DFT results

Task: estimate the SevenNet-l3i5 (machine-learned potential) result for monoclinic Ta<sub>2</sub>Nb<sub>2</sub>CN<sub>3</sub> (#8) (under uniaxial strain of -2% in the [100] direction).
Answer: strain energy 5.359 meV atom⁻¹ and tension-positive uniaxial stress -7.759 GPa

Q: What does DFT (r2SCAN) give for monoclinic BaBiO3 (C2/m) (+3% biaxial strain in the (001) plane, other dimensions held)?
A: The strain energy is 21.68 meV atom⁻¹ and the average of the two in-plane principal stresses (tension taken as positive) is 6.868 GPa.

Q: What does EAM (force field) give for cubic ZrFeCo<sub>4</sub> (#216) (biaxially strained by -3.6% in the (001) plane)?
A: The strain energy is 26.32 meV atom⁻¹ and the average of the two in-plane principal stresses (tension taken as positive) is -9.868 GPa.

Q: What does DFT-PBEsol give for rhombohedral CdSnO<sub>3</sub> (under uniaxial strain of +2.4% in the [1-100] direction)?
A: The strain energy is 3.771 meV atom⁻¹ and the tension-positive uniaxial stress is 3.888 GPa.